First-principles data

Q: What does RPBE on rescaled r2SCAN geometries give for a free-standing 1.56 nm diameter [111] nanowire of RuAl (Pm-3m) (74 atoms per repeat, as Al37Ru37, 300 K, current along the wire) (remark: not checked against measurements; functionals differ widely on its moments; the k-mesh may miscount a channel)?
A: The ballistic conductance is 12.4 G₀, the ballistic conductance per cross-sectional area is 0.493 ×10¹⁵ S/m², the ratio to the bulk's ballistic conductance per area is 0.365, the ratio to the bulk's conductivity (at the same constant relaxation time) is 0.129 and the share of the ballistic conductance in the majority spin channel is 47 %.

Task: estimate the r2SCAN on rescaled PBEsol geometries result for an unsupported Ø 0.58 nm nanowire with [111] axial orientation, made of cubic Pt (Fm-3m, cubic) (12 atoms/cell, 300 K, I ∥ wire axis) (remark: not checked against measurements; its moments gain little, and may vanish with more k-points).
Answer: ballistic conductance (Fermi level shifted by -0.2 eV) 3.12 G₀, ballistic conductance (Fermi level shifted by -0.1 eV) 3.75 G₀, ballistic conductance (Fermi level shifted by +0.1 eV) 3.75 G₀ and ballistic conductance (Fermi level shifted by +0.2 eV) 3.71 G₀

Q: What does PBEsol + non-self-consistent spin-orbit coupling on rescaled r2SCAN geometries give for a free-standing 0.84 nm diameter [100] nanowire of RhSi (P213) (20 atoms per repeat, as Rh10Si10, 300 K, current along the wire) (remark: not checked against measurements)?
A: The ballistic conductance (Fermi level shifted by -0.2 eV) is 2.78 G₀, the ballistic conductance (Fermi level shifted by -0.1 eV) is 1.98 G₀, the ballistic conductance (Fermi level shifted by +0.1 eV) is 2.14 G₀ and the ballistic conductance (Fermi level shifted by +0.2 eV) is 2.91 G₀.

Task: estimate the r²SCAN result for a free-standing 2.11 nm diameter [111] nanowire of Mo (Im-3m) (61 atoms per repeat, 300 K, current along the wire) (remark: not checked against measurements; the k-mesh may miscount a channel).
Answer: ballistic conductance 53.3 G₀, ballistic conductance per cross-sectional area 1.18 ×10¹⁵ S/m², ratio to the bulk's ballistic conductance per area 0.980 and ratio to the bulk's conductivity (at the same constant relaxation time) 0.695

Q: What does PBEsol + non-self-consistent spin-orbit coupling on rescaled r2SCAN geometries give for an unsupported Ø 0.81 nm nanowire with [111] axial orientation, made of cubic Ir (Fm-3m, cubic) (24 atoms/cell, 300 K, I ∥ wire axis) (remark: not checked against measurements; functionals differ widely on its moments; the k-mesh may miscount a channel)?
A: The ballistic conductance is 2.01 G₀, the ballistic conductance per cross-sectional area is 0.306 ×10¹⁵ S/m², the ratio to the bulk's ballistic conductance per area is 0.167 and the ratio to the bulk's conductivity (at the same constant relaxation time) is 0.0167.

Q: What does PBEsol on rescaled r2SCAN geometries give for an unsupported Ø 0.66 nm nanowire with [110] axial orientation, made of cubic Al (Fm-3m, cubic) (6 atoms/cell, 300 K, I ∥ wire axis) (remark: not checked against measurements)?
A: The ballistic conductance (Fermi level shifted by -0.2 eV) is 7.05 G₀, the ballistic conductance (Fermi level shifted by -0.1 eV) is 8.40 G₀, the ballistic conductance (Fermi level shifted by +0.1 eV) is 9.97 G₀ and the ballistic conductance (Fermi level shifted by +0.2 eV) is 9.35 G₀.

Task: estimate the RPBE on rescaled r2SCAN geometries result for an unsupported Ø 1.51 nm nanowire with [110] axial orientation, made of cubic Ag (Fm-3m, cubic) (30 atoms/cell, 300 K, I ∥ wire axis) (remark: not checked against measurements).
Answer: ballistic conductance 22.3 G₀, ballistic conductance per cross-sectional area 0.920 ×10¹⁵ S/m², ratio to the bulk's ballistic conductance per area 1.06 and ratio to the bulk's conductivity (at the same constant relaxation time) 0.945

Q: What does PBEsol on rescaled r2SCAN geometries give for an unsupported Ø 1.26 nm nanowire with [110] axial orientation, made of tetragonal MoSi2 (I4/mmm, tetragonal) (periodic Mo14Si28 cell of 42 atoms, current parallel to the wire, at 300 K) (remark: not checked against measurements; functionals differ widely on its moments; its moments gain little, and may vanish with more k-points)?
A: The ballistic conductance (Fermi level shifted by -0.2 eV) is 2.94 G₀, the ballistic conductance (Fermi level shifted by -0.1 eV) is 2.95 G₀, the ballistic conductance (Fermi level shifted by +0.1 eV) is 4.06 G₀ and the ballistic conductance (Fermi level shifted by +0.2 eV) is 3.77 G₀.